Relaxed structures from a DFT study of a free-standing (111) film of 6 cation layers cut from polar orthorhombic (Pca21) HfO2; polar axis c, with 1 × (OH⁻ added on the positive face and H⁺ added on the negative face), doped with 2 N for O and 1 O vacancy per 45 Å² cell

They can include metastable forms, forms that only their symmetry keeps from distorting, and reference structures, such as a clean host or a free molecule. Many lattices were held, and may come from another functional. Learned potentials proposed many of the starting structures, and made any amorphous part.

A film (2 H, 24 Hf, 2 N and 46 O atoms), relaxed in r2SCAN+rVV10:
74
Lattice="7.1084 0 0 3.5377 6.319 0 0 0 32.6" pbc="T T F"
H 5.642 5.302 7.014
O 5.642 4.553 7.622
O 0.73 0.345 8.091
O 8.667 5.675 8.106
O 3.622 2.543 8.277
Hf 3.579 4.864 8.758
Hf 5.213 1.283 9.024
Hf 1.815 1.726 9.033
O 6.851 2.576 9.024
Hf 7.129 4.624 9.133
O 3.328 0.316 9.653
O 9.041 3.726 9.806
O 5.014 4.648 10.112
O 6.316 0.015 10.267
O 4.61 2.043 10.937
O 1.568 1.417 11.037
O 7.199 4.616 11.315
Hf 3.449 0.462 11.789
Hf 5.319 3.692 11.903
Hf 8.767 3.357 11.964
Hf 7.12 0.23 12.088
O 3.326 4.463 12.222
O 6.911 2.291 12.585
O 5.438 5.739 12.775
O 5.119 0.189 12.891
O 2.83 2 13.132
O 8.125 4.045 13.906
O 5.125 3.408 13.991
O 7.198 0.303 14.315
Hf 6.978 2.46 14.715
Hf 8.873 5.69 14.829
Hf 5.196 5.338 14.917
Hf 3.55 2.247 15.014
O 3.343 0.143 15.065
O 3.335 4.291 15.529
O 5.408 1.422 15.69
O 1.564 2.176 15.812
O 6.361 4.003 16.093
O 8.654 5.41 16.913
O 4.584 6.033 16.86
O 3.624 2.301 17.253
Hf 3.41 4.458 17.653
Hf 5.194 1.018 17.839
Hf 1.758 1.385 17.76
O 6.887 2.135 17.968
Hf 7.074 4.244 17.968
O 6.871 6.296 18.472
O 8.942 3.438 18.636
O 5.093 4.172 18.777
O 9.902 5.998 18.995
O 4.658 1.687 19.803
O 1.546 1.133 19.871
O 7.137 4.27 20.22
Hf 3.42 0.149 20.583
Hf 8.745 3.021 20.806
Hf 5.288 3.394 20.752
O 3.336 4.144 20.911
Hf 10.582 6.258 20.865
O 6.835 1.995 21.409
O 5.346 5.539 21.597
O 8.57 5.95 21.686
O 3.005 1.708 21.922
O 8.401 3.433 22.849
O 5.269 3.339 22.902
O 7.022 0.118 22.995
Hf 6.868 2.06 23.492
Hf 8.762 5.364 23.701
Hf 3.34 2.367 23.802
Hf 5.017 5.304 23.758
O 5.03 1.187 24.279
O 6.907 5.043 24.416
N 3.326 4.322 24.503
N 1.617 1.262 24.564
H 1.673 1.213 25.586

A film (2 H, 24 Hf, 2 N and 46 O atoms), relaxed in r2SCAN+rVV10:
74
Lattice="7.1084 0 0 3.5377 6.319 0 0 0 32.7" pbc="T T F"
H 5.638 5.273 7.003
O 5.635 4.53 7.617
O 0.72 0.323 8.082
O 8.66 5.651 8.098
O 3.615 2.519 8.268
Hf 3.572 4.841 8.75
Hf 5.206 1.259 9.016
Hf 1.809 1.702 9.025
O 6.844 2.554 9.02
Hf 7.123 4.601 9.128
O 3.321 0.292 9.645
O 9.035 3.702 9.798
O 5.007 4.626 10.105
O 9.845 6.309 10.26
O 4.602 2.02 10.929
O 1.562 1.393 11.029
O 7.192 4.592 11.309
Hf 3.444 0.438 11.783
Hf 5.313 3.668 11.895
Hf 8.76 3.333 11.956
Hf 7.113 0.206 12.08
O 3.319 4.439 12.216
O 6.905 2.267 12.577
O 5.432 5.716 12.768
O 5.112 0.166 12.887
O 2.823 1.976 13.125
O 8.117 4.022 13.899
O 5.12 3.384 13.982
O 7.191 0.278 14.307
Hf 6.971 2.436 14.706
Hf 8.869 5.664 14.826
Hf 5.19 5.313 14.909
Hf 3.546 2.223 15.005
O 3.337 0.119 15.061
O 3.331 4.265 15.523
O 5.403 1.398 15.682
O 1.558 2.153 15.8
O 6.353 3.977 16.088
O 8.651 5.385 16.908
O 4.574 6.01 16.851
O 3.62 2.278 17.245
Hf 1.753 1.361 17.743
Hf 3.41 4.43 17.652
Hf 5.189 0.995 17.83
O 6.884 2.107 17.96
Hf 7.056 4.213 17.965
O 6.87 6.272 18.453
O 8.934 3.411 18.631
O 5.085 4.16 18.781
O 9.891 5.972 18.992
O 1.546 1.098 19.849
O 4.654 1.668 19.8
O 7.133 4.239 20.227
Hf 3.409 0.127 20.548
Hf 8.74 2.991 20.79
Hf 5.282 3.354 20.807
Hf 10.581 6.216 20.85
O 3.315 4.12 20.909
O 6.867 1.925 21.411
O 5.349 5.523 21.579
O 8.56 5.984 21.68
O 2.978 1.668 21.914
O 8.338 3.49 22.811
N 5.212 3.275 22.965
O 10.551 6.299 23.035
Hf 6.892 1.992 23.461
Hf 8.715 5.351 23.648
Hf 5.059 5.16 23.686
Hf 3.407 2.213 23.796
O 5.049 1.078 24.337
O 1.601 1.4 24.395
O 6.881 5.243 24.426
N 3.258 4.246 24.681
H 3.143 4.229 25.697

A film (2 H, 24 Hf, 2 N and 46 O atoms), relaxed in r2SCAN+rVV10:
74
Lattice="7.1084 0 0 3.5377 6.319 0 0 0 32.6" pbc="T T F"
H 5.645 5.297 7.009
O 5.643 4.553 7.621
O 0.73 0.345 8.09
O 8.669 5.674 8.104
O 3.624 2.542 8.276
Hf 3.58 4.863 8.757
Hf 5.215 1.282 9.023
Hf 1.817 1.724 9.032
O 6.853 2.576 9.026
Hf 7.131 4.623 9.131
O 3.33 0.315 9.651
O 9.044 3.725 9.804
O 5.016 4.648 10.111
O 6.316 0.014 10.267
O 4.612 2.042 10.936
O 1.571 1.416 11.036
O 7.201 4.615 11.313
Hf 3.453 0.461 11.789
Hf 5.322 3.691 11.901
Hf 8.769 3.357 11.962
Hf 7.122 0.229 12.088
O 3.328 4.462 12.221
O 6.914 2.291 12.583
O 5.442 5.738 12.775
O 5.121 0.19 12.893
O 2.833 1.999 13.131
O 8.126 4.045 13.905
O 5.129 3.407 13.989
O 7.2 0.301 14.314
Hf 6.98 2.459 14.711
Hf 8.877 5.687 14.833
Hf 5.199 5.337 14.916
Hf 3.555 2.246 15.011
O 3.345 0.143 15.068
O 3.34 4.288 15.53
O 5.412 1.421 15.689
O 1.567 2.176 15.806
O 6.363 4.001 16.093
O 8.66 5.409 16.914
O 4.581 6.033 16.858
O 3.629 2.301 17.252
Hf 1.762 1.384 17.748
Hf 3.418 4.454 17.66
Hf 5.196 1.018 17.837
O 6.891 2.129 17.967
Hf 7.066 4.236 17.97
O 6.878 6.295 18.456
O 8.942 3.433 18.635
O 5.097 4.181 18.786
O 9.893 5.995 19.001
O 4.658 1.688 19.816
O 1.556 1.118 19.854
O 7.147 4.269 20.234
Hf 3.421 0.145 20.552
Hf 8.746 3.01 20.794
Hf 5.297 3.383 20.814
O 3.325 4.143 20.918
Hf 10.585 6.25 20.859
O 6.876 1.968 21.407
O 5.355 5.55 21.584
O 8.56 5.983 21.694
O 2.969 1.668 21.931
O 8.419 3.459 22.841
O 7.025 0.055 23.021
N 5.24 3.314 22.965
Hf 6.871 2.049 23.484
Hf 5.066 5.227 23.674
Hf 8.739 5.382 23.657
Hf 3.398 2.335 23.756
O 5.015 1.109 24.306
O 6.909 5.156 24.411
O 3.28 4.323 24.504
N 1.616 1.379 24.588
H 1.67 1.181 25.591

A film (2 H, 24 Hf, 2 N and 46 O atoms), relaxed in r2SCAN+rVV10:
74
Lattice="7.1084 0 0 3.5377 6.319 0 0 0 32.6" pbc="T T F"
H 5.611 5.12 7.001
O 5.622 4.355 7.587
O 0.708 0.136 8.045
O 8.656 5.446 8.057
O 3.608 2.354 8.227
Hf 3.57 4.647 8.72
Hf 5.224 1.074 8.947
O 6.857 2.374 8.923
Hf 1.798 1.531 8.969
Hf 7.11 4.412 9.093
O 3.31 0.117 9.568
O 9.03 3.526 9.782
O 5 4.436 10.091
O 9.842 6.117 10.207
O 4.688 1.813 10.848
O 1.539 1.232 10.977
O 7.149 4.392 11.291
Hf 3.437 0.259 11.682
Hf 8.744 3.14 11.914
Hf 5.275 3.487 11.898
Hf 7.042 0.071 12.042
O 3.329 4.289 12.213
O 6.863 2.123 12.52
O 5.397 5.698 12.782
O 8.549 6.108 12.834
O 3.082 1.859 12.925
O 8.386 3.546 13.988
O 5.305 3.42 14.066
O 6.99 0.274 14.244
Hf 6.922 2.257 14.793
Hf 3.46 2.453 14.819
Hf 8.791 5.428 14.823
Hf 5.019 5.45 14.914
O 4.959 1.194 15.393
O 1.855 1.346 15.381
N 3.346 4.356 15.5
O 6.853 4.879 15.648
O 8.796 5.565 16.937
O 4.684 5.941 16.932
N 6.909 2.332 16.973
O 3.532 2.399 17.13
Hf 5.202 1.19 17.644
Hf 1.721 1.451 17.571
Hf 3.394 4.518 17.626
Hf 7.087 4.396 17.726
O 3.353 0.1 18.322
O 8.821 3.495 18.487
O 5.206 4.077 18.549
O 10.014 6.307 18.873
O 4.658 1.807 19.649
O 1.587 1.262 19.713
O 7.168 4.454 20.032
Hf 3.435 0.286 20.402
Hf 5.337 3.492 20.56
O 3.342 4.278 20.628
Hf 7.12 0.11 20.743
Hf 8.726 3.181 20.675
O 6.887 2.117 21.283
O 5.378 5.573 21.402
O 8.676 6.238 21.515
O 2.879 1.847 21.811
O 5.111 3.299 22.646
O 8.109 3.861 22.604
O 7.193 0.173 22.991
Hf 8.822 5.615 23.436
Hf 6.964 2.263 23.486
Hf 5.104 5.128 23.486
Hf 3.392 2.133 23.712
O 6.814 6.197 23.78
O 5.249 1.275 24.249
O 3.25 4.277 24.189
O 1.549 1.942 24.475
O 6.212 3.799 24.831
H 6.707 4.09 25.599

A film (2 H, 24 Hf, 2 N and 46 O atoms), relaxed in r2SCAN+rVV10:
74
Lattice="7.1084 0 0 3.5377 6.319 0 0 0 32.6" pbc="T T F"
H 5.587 5.165 6.996
O 5.597 4.407 7.59
O 0.664 0.181 8.066
O 8.637 5.481 8.074
O 3.586 2.396 8.245
Hf 3.542 4.684 8.735
O 6.837 2.421 8.928
Hf 5.221 1.102 8.966
Hf 1.774 1.571 8.981
Hf 7.083 4.452 9.097
O 3.283 0.16 9.573
O 9.009 3.564 9.793
O 4.987 4.472 10.086
O 9.815 6.166 10.247
O 4.675 1.845 10.863
O 1.501 1.274 10.992
O 7.127 4.431 11.297
Hf 3.404 0.284 11.681
Hf 8.729 3.176 11.915
Hf 5.235 3.531 11.888
Hf 7.003 0.134 12.113
O 3.302 4.342 12.2
O 6.85 2.218 12.579
O 5.366 5.744 12.796
O 3.071 1.88 12.913
O 8.503 6.125 12.858
O 5.153 3.448 14.039
O 8.541 3.512 14.034
O 6.951 0.329 14.295
Hf 3.381 2.499 14.796
Hf 6.842 2.498 14.827
Hf 8.72 5.488 14.84
Hf 5.029 5.526 14.945
O 4.857 1.225 15.398
O 1.925 1.271 15.419
O 3.325 4.404 15.534
N 6.838 4.706 15.575
O 8.822 5.589 16.933
N 6.887 2.284 16.989
O 4.603 5.942 16.956
O 3.498 2.488 17.13
Hf 5.16 1.218 17.63
Hf 1.7 1.46 17.569
Hf 7.053 4.409 17.635
Hf 3.364 4.553 17.772
O 3.329 0.114 18.298
O 8.759 3.498 18.481
O 5.212 4.096 18.552
O 6.408 0.003 18.912
O 4.625 1.83 19.646
O 1.56 1.264 19.713
O 7.154 4.486 20.085
Hf 3.417 0.295 20.392
O 3.325 4.287 20.528
Hf 5.333 3.511 20.56
Hf 8.696 3.193 20.666
Hf 7.096 0.135 20.764
O 6.867 2.136 21.288
O 5.34 5.59 21.41
O 8.656 6.26 21.531
O 2.857 1.867 21.808
O 5.085 3.322 22.645
O 8.108 3.87 22.615
O 7.168 0.191 23.002
Hf 8.795 5.634 23.447
Hf 6.945 2.284 23.494
Hf 5.081 5.147 23.493
Hf 3.367 2.153 23.709
O 6.792 6.215 23.784
O 3.232 4.295 24.197
O 5.224 1.301 24.252
O 1.527 1.954 24.483
O 6.197 3.819 24.834
H 6.689 4.109 25.604

A film (2 H, 24 Hf, 2 N and 46 O atoms), relaxed in r2SCAN+rVV10:
74
Lattice="7.1084 0 0 3.5377 6.319 0 0 0 33" pbc="T T F"
H 5.49 3.943 7.018
O 5.402 4.559 7.753
O 8.58 5.44 8.23
O 3.638 2.117 8.354
O 6.997 2.298 8.397
Hf 5.393 0.999 8.897
O 3.817 6.236 9.043
Hf 1.718 1.381 9.144
Hf 3.636 4.236 9.139
Hf 7.103 4.302 9.145
O 8.956 3.356 9.689
O 6.593 6.273 9.766
O 5.243 3.484 10.046
O 5.432 0.734 10.826
O 1.391 1.361 11.187
O 7.26 4.385 11.257
O 3.312 4.626 11.381
Hf 3.53 0.2 11.798
Hf 8.86 3.277 12.005
Hf 5.224 3.606 12.103
O 3.644 2.199 12.195
Hf 6.969 0.252 12.286
O 6.733 2.366 12.75
O 5.389 5.599 12.663
O 8.567 5.864 13.027
O 1.817 3.232 13.96
O 4.921 3.563 14.187
N 7.145 0.331 14.337
O 3.195 0.391 14.828
Hf 6.912 2.436 14.905
Hf 5.107 5.462 15.113
Hf 8.835 5.945 15.123
Hf 3.372 2.433 15.31
N 5.32 1.531 15.89
O 3.257 4.462 15.868
O 1.416 2.208 16.144
O 6.612 4.226 16.081
O 4.681 6.087 17.074
O 8.589 5.577 17.196
O 3.496 2.423 17.465
Hf 3.339 4.615 17.939
Hf 5.117 1.187 18.042
Hf 1.66 1.493 18.045
Hf 7.031 4.393 18.133
O 6.806 2.315 18.23
O 3.273 0.118 18.725
O 8.868 3.59 18.875
O 5.06 4.258 18.94
O 9.945 6.214 19.215
O 4.529 1.856 20.036
O 1.516 1.29 20.146
O 7.094 4.463 20.411
Hf 3.355 0.307 20.82
Hf 5.257 3.513 20.933
Hf 7.048 0.119 21.12
Hf 8.656 3.217 21.074
O 3.265 4.307 21.121
O 6.801 2.131 21.664
O 5.31 5.595 21.788
O 8.604 6.263 21.891
O 2.797 1.862 22.221
O 5.045 3.316 23.024
O 8.024 3.883 22.991
O 7.121 0.187 23.362
Hf 8.755 5.629 23.818
Hf 6.885 2.276 23.862
Hf 5.031 5.14 23.868
Hf 3.315 2.148 24.111
O 6.744 6.206 24.166
O 5.178 1.285 24.629
O 3.176 4.296 24.579
O 1.47 1.958 24.864
O 6.128 3.808 25.216
H 6.627 4.098 25.982

A film (2 H, 24 Hf, 2 N and 46 O atoms), relaxed in r2SCAN+rVV10:
74
Lattice="7.1084 0 0 3.5377 6.319 0 0 0 32.7" pbc="T T F"
H 3.593 2.543 7.016
O 4.54 6.273 7.947
N 3.449 2.628 8.029
O 8.649 5.671 8.069
N 6.831 2.567 8.617
Hf 3.405 4.842 8.764
Hf 1.633 1.618 8.874
Hf 5.145 1.353 8.971
Hf 7.199 4.542 9.186
O 3.299 0.281 9.621
O 8.997 3.701 9.856
O 5.061 4.502 9.919
O 6.348 0.056 10.169
O 4.561 2.043 10.864
O 1.508 1.399 10.964
O 7.163 4.602 11.301
Hf 3.387 0.458 11.7
Hf 5.274 3.698 11.82
Hf 8.737 3.316 11.932
Hf 7.076 0.244 12.035
O 3.299 4.466 12.111
O 6.856 2.294 12.532
O 5.383 5.736 12.699
O 5.073 0.179 12.814
O 2.792 1.993 13.074
O 5.072 3.41 13.927
O 8.095 4.035 13.862
O 7.15 0.303 14.253
Hf 6.925 2.466 14.66
Hf 8.822 5.696 14.761
Hf 5.145 5.336 14.856
O 3.295 0.142 14.999
Hf 3.504 2.25 14.962
O 3.286 4.293 15.474
O 5.361 1.423 15.635
O 1.511 2.173 15.758
O 6.313 4.004 16.029
O 4.533 6.035 16.799
O 8.609 5.417 16.857
O 3.576 2.298 17.19
Hf 3.359 4.461 17.6
Hf 1.711 1.385 17.705
Hf 5.145 1.016 17.782
O 6.834 2.138 17.929
Hf 7.038 4.248 17.901
O 6.82 6.294 18.41
O 8.895 3.431 18.577
O 5.047 4.163 18.698
O 9.869 6.012 18.953
O 4.549 1.695 19.735
O 1.52 1.12 19.815
O 7.105 4.302 20.128
Hf 3.356 0.148 20.522
Hf 5.254 3.359 20.649
Hf 8.666 3.043 20.775
Hf 10.586 6.271 20.818
O 3.265 4.141 20.867
O 6.813 1.965 21.364
O 5.318 5.438 21.496
O 8.6 6.113 21.602
O 2.803 1.691 21.915
O 5.054 3.152 22.733
O 8.032 3.716 22.693
O 0.015 0.022 23.064
Hf 8.759 5.464 23.52
Hf 6.891 2.111 23.564
Hf 5.035 4.979 23.575
Hf 3.324 1.984 23.811
O 6.749 6.044 23.873
O 5.183 1.122 24.336
O 3.183 4.129 24.284
O 1.479 1.79 24.56
O 6.139 3.645 24.918
H 6.638 3.936 25.684

A film (2 H, 24 Hf, 2 N and 46 O atoms), relaxed in r2SCAN+rVV10:
74
Lattice="7.1084 0 0 3.5377 6.319 0 0 0 32.8" pbc="T T F"
H 8.578 5.709 7.008
N 8.672 5.685 8.024
O 4.658 6.251 8.097
O 3.525 2.581 8.325
N 6.889 2.545 8.704
Hf 3.452 4.864 8.9
Hf 1.718 1.632 8.995
Hf 5.149 1.415 9.059
Hf 7.209 4.523 9.285
O 3.356 0.27 9.761
O 9.011 3.721 9.954
O 5.118 4.445 10.021
O 6.366 0.021 10.243
O 4.626 2.017 11.021
O 1.536 1.396 11.06
O 7.194 4.59 11.427
Hf 3.43 0.445 11.82
Hf 5.318 3.684 11.942
Hf 8.769 3.313 12.04
Hf 7.098 0.233 12.131
O 3.335 4.455 12.203
O 6.9 2.277 12.652
O 5.404 5.734 12.803
O 5.117 0.152 12.925
O 2.822 1.986 13.186
O 5.109 3.399 14.041
O 8.134 4.021 13.976
O 7.184 0.288 14.36
Hf 6.965 2.451 14.773
Hf 8.861 5.681 14.874
Hf 5.181 5.327 14.964
O 3.333 0.128 15.102
Hf 3.539 2.236 15.071
O 3.323 4.279 15.585
O 5.398 1.409 15.745
O 1.55 2.157 15.868
O 6.351 3.992 16.138
O 4.57 6.022 16.907
O 8.646 5.403 16.969
O 3.614 2.284 17.3
Hf 3.397 4.446 17.71
Hf 1.75 1.37 17.816
Hf 5.183 1.003 17.892
O 6.872 2.124 18.037
Hf 7.076 4.234 18.009
O 6.858 6.279 18.519
O 8.933 3.416 18.685
O 5.085 4.149 18.807
O 9.908 5.998 19.062
O 4.587 1.679 19.844
O 1.557 1.104 19.925
O 7.143 4.286 20.236
Hf 3.394 0.132 20.63
Hf 5.292 3.344 20.757
Hf 8.704 3.028 20.883
Hf 3.516 6.255 20.926
O 3.304 4.125 20.974
O 6.85 1.949 21.473
O 5.357 5.421 21.604
O 8.638 6.095 21.709
O 2.842 1.675 22.023
O 5.092 3.136 22.841
O 8.07 3.699 22.801
O 0.052 0.005 23.171
Hf 8.797 5.447 23.628
Hf 6.929 2.094 23.672
Hf 5.074 4.963 23.684
Hf 3.362 1.968 23.919
O 6.788 6.027 23.979
O 5.221 1.106 24.443
O 3.222 4.113 24.394
O 1.517 1.771 24.667
O 6.177 3.628 25.027
H 6.678 3.92 25.792

A film (2 H, 24 Hf, 2 N and 46 O atoms), relaxed in r2SCAN+rVV10:
74
Lattice="7.1084 0 0 3.5377 6.319 0 0 0 32.7" pbc="T T F"
H 3.671 2.541 6.998
O 0.993 0.006 7.953
N 3.556 2.635 8.013
O 8.727 5.616 8.057
O 6.89 2.555 8.697
Hf 3.477 4.828 8.777
Hf 1.819 1.557 8.923
Hf 5.139 1.25 9.004
Hf 7.256 4.571 9.233
N 3.365 0.287 9.608
O 9.055 3.668 9.851
O 5.15 4.435 9.885
O 6.436 0.038 10.171
O 4.687 2.026 10.907
O 1.542 1.42 11.004
O 7.223 4.578 11.325
Hf 3.442 0.46 11.705
Hf 5.334 3.695 11.848
Hf 8.801 3.316 11.963
Hf 7.125 0.25 12.061
O 3.368 4.461 12.095
O 6.915 2.295 12.577
O 5.434 5.738 12.71
O 5.138 0.154 12.827
O 2.863 2.008 13.095
O 8.162 4.033 13.89
O 5.131 3.417 13.95
O 7.209 0.3 14.278
Hf 6.986 2.468 14.69
Hf 8.88 5.699 14.782
Hf 5.205 5.34 14.877
O 3.355 0.144 15.017
Hf 3.564 2.253 14.983
O 3.347 4.295 15.497
O 5.42 1.424 15.656
O 1.575 2.172 15.78
O 6.374 4.008 16.051
O 4.595 6.037 16.821
O 8.669 5.418 16.88
O 3.638 2.3 17.212
Hf 3.42 4.462 17.621
Hf 1.774 1.386 17.728
Hf 5.207 1.018 17.804
O 6.896 2.139 17.948
Hf 7.1 4.25 17.923
O 6.882 6.295 18.432
O 8.956 3.432 18.598
O 5.109 4.165 18.72
O 9.93 6.013 18.975
O 1.581 1.12 19.837
O 4.611 1.696 19.755
O 7.167 4.303 20.148
Hf 3.418 0.149 20.543
Hf 5.316 3.36 20.669
Hf 8.728 3.044 20.795
Hf 3.54 6.272 20.838
O 3.327 4.142 20.888
O 6.874 1.966 21.384
O 5.381 5.438 21.516
O 8.662 6.114 21.622
O 2.865 1.691 21.936
O 8.093 3.717 22.713
O 5.116 3.152 22.753
O 0.077 0.023 23.084
Hf 8.821 5.465 23.54
Hf 6.953 2.111 23.584
Hf 5.098 4.98 23.594
Hf 3.386 1.985 23.831
O 6.811 6.044 23.893
O 3.245 4.129 24.303
O 5.245 1.122 24.356
O 1.541 1.791 24.58
O 6.201 3.645 24.938
H 6.701 3.938 25.702

A film (2 H, 24 Hf, 2 N and 46 O atoms), relaxed in r2SCAN+rVV10:
74
Lattice="7.1084 0 0 3.5377 6.319 0 0 0 32.8" pbc="T T F"
H 8.591 5.716 6.988
N 8.713 5.638 7.998
O 4.614 6.314 8.081
O 3.587 2.6 8.294
O 6.895 2.547 8.774
Hf 3.477 4.877 8.899
Hf 1.859 1.587 9.039
Hf 5.101 1.349 9.089
Hf 7.226 4.581 9.315
N 3.376 0.294 9.737
O 9.024 3.704 9.935
O 5.166 4.388 9.966
O 6.417 0.027 10.234
O 1.526 1.439 11.091
O 4.708 2.019 11.051
O 7.211 4.59 11.437
Hf 3.442 0.466 11.815
Hf 5.336 3.706 11.955
Hf 7.105 0.261 12.146
Hf 8.789 3.334 12.058
O 3.364 4.471 12.168
O 6.916 2.301 12.686
O 5.412 5.758 12.802
O 5.139 0.145 12.927
O 2.852 2.025 13.196
O 8.161 4.041 13.994
O 5.125 3.432 14.053
O 7.199 0.308 14.374
Hf 6.982 2.477 14.793
Hf 8.875 5.708 14.887
Hf 5.197 5.354 14.977
O 3.349 0.154 15.107
Hf 3.554 2.264 15.083
O 3.34 4.305 15.602
O 5.411 1.436 15.757
O 1.568 2.178 15.883
O 6.369 4.022 16.153
O 4.589 6.048 16.923
O 8.662 5.431 16.986
O 3.629 2.31 17.317
Hf 3.413 4.474 17.726
Hf 1.766 1.397 17.833
Hf 5.199 1.03 17.909
Hf 7.091 4.262 18.026
O 6.888 2.151 18.05
O 6.874 6.307 18.538
O 8.948 3.444 18.702
O 5.101 4.176 18.824
O 9.925 6.026 19.079
O 1.573 1.134 19.943
O 4.605 1.707 19.862
O 7.158 4.314 20.254
Hf 3.41 0.161 20.649
Hf 5.307 3.372 20.775
Hf 8.719 3.056 20.901
Hf 3.531 6.284 20.944
O 3.319 4.153 20.992
O 6.866 1.978 21.492
O 5.372 5.451 21.623
O 8.654 6.124 21.728
O 2.858 1.704 22.042
O 8.086 3.729 22.82
O 5.108 3.166 22.86
O 0.068 0.035 23.191
Hf 8.813 5.477 23.647
Hf 6.945 2.124 23.691
Hf 5.089 4.993 23.703
Hf 3.378 1.997 23.938
O 6.804 6.056 23.998
O 3.237 4.142 24.414
O 5.237 1.135 24.462
O 1.533 1.801 24.686
O 6.193 3.658 25.046
H 6.692 3.95 25.812

A film (2 H, 24 Hf, 2 N and 46 O atoms), relaxed in r2SCAN+rVV10:
74
Lattice="7.1084 0 0 3.5377 6.319 0 0 0 32.7" pbc="T T F"
H 3.71 2.446 6.995
O 0.938 0.041 8.025
N 3.594 2.561 8.008
O 8.67 5.686 8.058
O 6.854 2.537 8.639
Hf 3.433 4.78 8.814
Hf 1.788 1.617 8.941
Hf 5.197 1.277 8.988
Hf 7.281 4.53 9.214
O 3.371 0.275 9.632
N 9.012 3.639 9.81
O 5.141 4.433 9.886
O 6.375 0.044 10.208
O 4.628 2.018 10.873
O 1.56 1.328 10.994
O 7.191 4.617 11.329
Hf 3.447 0.448 11.753
Hf 5.314 3.689 11.843
Hf 8.785 3.305 11.897
Hf 7.126 0.23 12.073
O 3.356 4.459 12.122
O 6.908 2.294 12.531
O 5.433 5.721 12.735
O 5.127 0.182 12.852
O 2.853 1.992 13.081
O 5.125 3.399 13.946
O 8.142 4.038 13.88
O 7.204 0.3 14.276
Hf 6.985 2.467 14.67
Hf 8.873 5.684 14.79
Hf 5.2 5.327 14.882
O 3.346 0.14 15.023
Hf 3.557 2.244 14.978
O 3.341 4.287 15.495
O 5.416 1.42 15.656
O 1.564 2.169 15.776
O 6.369 3.998 16.049
O 4.586 6.03 16.822
O 8.662 5.411 16.881
O 3.629 2.294 17.209
Hf 3.412 4.456 17.624
Hf 1.765 1.381 17.725
Hf 5.199 1.014 17.801
Hf 7.091 4.243 17.923
O 6.888 2.134 17.952
O 6.874 6.29 18.431
O 8.948 3.426 18.598
O 5.1 4.159 18.72
O 9.922 6.008 18.975
O 1.572 1.115 19.836
O 4.601 1.691 19.755
O 7.158 4.297 20.149
Hf 3.409 0.144 20.542
Hf 5.306 3.354 20.671
Hf 8.718 3.038 20.797
Hf 3.53 6.266 20.839
O 3.318 4.136 20.889
O 6.865 1.96 21.386
O 5.371 5.433 21.517
O 8.653 6.109 21.623
O 2.856 1.687 21.937
O 8.083 3.712 22.714
O 5.107 3.148 22.754
O 0.067 0.018 23.086
Hf 8.811 5.46 23.542
Hf 6.943 2.106 23.586
Hf 5.088 4.975 23.596
Hf 3.376 1.98 23.833
O 6.802 6.04 23.895
O 3.236 4.125 24.305
O 5.236 1.118 24.358
O 1.531 1.786 24.582
O 6.191 3.641 24.94
H 6.691 3.933 25.705
